1. TaRhCu4 (No. 216), point defect Pt_{Rh}, 1 out of 4: PBEsol electronic DOS in a window of about ±0.4 eV centered on the Fermi energy 0.428 states/eV per atom